Calculated properties

r2SCAN meta-GGA gives triclinic zirconium tantalum oxide Zr7TaO16 (P1, no. 1) a ρ of 6.60 g/cm^3, an energy relative to competing phases of 47 meV per atom and a cohesive energy per atom of 7.47 eV per atom.

r²SCAN+rVV10 gives orthorhombic potassium strontium tin telluride K2SrSnTe4 (P21212, no. 18) a ρ of 4.49 g/cm^3, an energy relative to competing phases of 16 meV per atom and a cohesive energy per atom of 3.26 eV per atom.

r2SCAN meta-GGA predicts that tetragonal lead telluride Pb8Te (I4/mmm, no. 139) has a ρ of 10.56 g/cm^3, an energy relative to competing phases of 105 meV per atom, a cohesive energy per atom of 2.76 eV per atom and a DOS at the Fermi level of 0.53 per eV per atom.

r²SCAN+rVV10 gives La6Ir2O (P21/c) a ρ of 8.37 g/cm^3, an energy relative to competing phases of 29 meV per atom, a cohesive energy per atom of 5.94 eV per atom and a DOS at the Fermi level of 0.73 per eV per atom.

r2SCAN meta-GGA predicts that SrCuSn2 (Cmcm) has a ρ of 6.33 g/cm^3, an energy relative to competing phases of -6 meV per atom, a cohesive energy per atom of 3.50 eV per atom and a DOS at the Fermi level of 0.33 per eV per atom.

r2SCAN meta-GGA gives orthorhombic intermetallic Ca3Zn3Ga8 (Immm, no. 71) a ρ of 5.51 g/cm^3, an energy relative to competing phases of 46 meV per atom, a cohesive energy per atom of 2.79 eV per atom and a DOS at the Fermi level of 0.26 per eV per atom.

r2SCAN meta-GGA predicts that orthorhombic molybdenum nitride Mo4N3 (Imm2, no. 44) has a ρ of 9.23 g/cm^3, an energy relative to competing phases of 217 meV per atom, a cohesive energy per atom of 5.52 eV per atom and a DOS at the Fermi level of 0.66 per eV per atom.

r2SCAN meta-GGA gives 2H-AlAuO2 (P63/mmc, no. 194) a ρ of 9.55 g/cm^3, an energy relative to competing phases of 15 meV per atom and a cohesive energy per atom of 5.26 eV per atom.

r²SCAN+D4 predicts that rhombohedral Bi2Se3 (spin-unpolarized) has a ρ of 7.41 g/cm^3. Experimentally, Bi2Se3 (hexagonal, R-3m) has a density of 7.5 g/cm³ (298 K).

r2SCAN meta-GGA predicts that CaAl2Si2-type Mg2BaAs2 has a ρ of 4.14 g/cm^3, an energy relative to competing phases of -122 meV per atom and a cohesive energy per atom of 3.39 eV per atom.

r2SCAN meta-GGA gives tetragonal holmium iron silicide HoFe2Si2 (I4/mmm, no. 139) a ρ of 7.18 g/cm^3, an energy relative to competing phases of -39 meV per atom and a DOS at the Fermi level of 0.28 per eV per atom.

r2SCAN meta-GGA gives triclinic cobalt tin silicide Co3SnSi2 (P1, no. 1) a ρ of 7.90 g/cm^3, an energy relative to competing phases of 188 meV per atom, a cohesive energy per atom of 4.59 eV per atom and a DOS at the Fermi level of 0.22 per eV per atom.

r²SCAN+rVV10 predicts that orthorhombic cesium bismuth cadmium telluride CsBiCdTe3 (Cmcm, no. 63) has a ρ of 6.16 g/cm^3, an energy relative to competing phases of -3 meV per atom and a cohesive energy per atom of 2.72 eV per atom.

r2SCAN meta-GGA gives monoclinic SnCu2Se2S (Cc, no. 9) (spin-unpolarized) a ρ of 5.46 g/cm^3, a cohesive energy per atom of 3.54 eV per atom and a DOS at the Fermi level of 0.008 per eV per atom.

r2SCAN meta-GGA gives orthorhombic intermetallic Pd5InAl2 (Cmmm, no. 65) a ρ of 9.56 g/cm^3, an energy relative to competing phases of 69 meV per atom, a cohesive energy per atom of 4.46 eV per atom and a DOS at the Fermi level of 0.33 per eV per atom.

HSEsol predicts that tetragonal In4Zn7Ag4AsTe16 (I-4, no. 82) has a ρ of 5.84 g/cm^3.